Simulation summary

Q: What does HSE06 hybrid DFT give for Ag2 Hg1 I2 (No. 166)?
A: The calculated least direct gap is 2.22 eV.

Task: estimate the HSE06 hybrid DFT result for Pb1 Sn1 Te2 (No. 123).
Answer: calculated band gap 0.35 eV

Q: What does r2SCAN+rVV10 give for CuAu-type copper indium sulfide?
A: The density is 4.81 g/cm³, the energy above competing phases is -32 meV/atom and the cohesive energy is 3.87 eV/atom.
In the lab, CuInS2 (chalcopyrite, I-42d) shows a density of 4.75 g/cm³.

Q: What does r2SCAN meta-GGA give for the Al1 Ba1 Ga1 Te4 (111) surface (No. 125) (remark: on (111), next to Al and Te)?
A: The barrier to splitting gaseous H2 in r2SCAN is 0.91 eV, the barrier to splitting adsorbed H2 in r2SCAN is 0.99 eV, the transition-state energy for splitting H2 in r2SCAN is 0.91 eV and the energy of H2's fragments side by side in r2SCAN is 0.40 eV.

Task: estimate the the study of a defect (r2SCAN, along one configuration coordinate) result for Sb incorporated on the Mo sublattice in Ag1 Mo1 O6 P1 (No. 14).
Answer: width of the defect's emission band at half its height, at 300 K 0.44 eV and defect's Huang-Rhys factor 7.9

Q: What does HSE06 hybrid DFT give for SrMg2Bi2 (P-3m1)?
A: The calculated band gap is 1.06 eV.

Q: What does HSE06 hybrid DFT give for BaPbTi2O6 (Pmm2)?
A: The energy of formation is -2.79 eV per atom.

Task: estimate the r2SCAN+rVV10 result for Hf2 Sb1 Sc1 (No. 82).
Answer: shear modulus 53 GPa and Young's modulus 136 GPa

Task: estimate the derived from a search for surface states (r2SCAN) result for Mg3WN4 (Pmn21) (remark: may differ on a face or cut of like energy).
Answer: share of the crystal's semilocal gap that the face keeps 74 %

Task: estimate the r2SCAN meta-GGA result for the Ga1 Mg3 Rh3 (110) surface (No. 65) (terminated at a different atomic plane).
Answer: surface energy 1.35 J/m²

Task: estimate the DD-r2SCANH with spin-orbit coupling result for O6 Ti2 Zr1 (No. 136).
Answer: calculated band gap 3.95 eV

Q: What does r2SCAN+rVV10 give for the ordered Sn₀.₂₅Ge₀.₅Si₀.₂₅ (116) surface (No. 122)?
A: The surface energy is 1.14 J/m².

Q: What does r2SCAN+rVV10 give for the Bi1 O1 Y2 (110) surface (No. 129)?
A: The surface energy is 1.04 J/m².

Task: estimate the HSE06 with spin-orbit coupling where it matters, at 300 K result for Cu1 In1 S1 Te1 (No. 9) (carriers: holes).
Answer: density-of-states mass of the holes in HSE06 0.62 mₑ

Task: estimate the r2SCAN meta-GGA result for MgIn2S4 (P4122).
Answer: electronic permittivity by r2SCAN 6.17

Q: What does r2SCAN meta-GGA give for Al1 H1 O4 Sr3 (No. 140)?
A: The net moment is 0.00 μB per atom.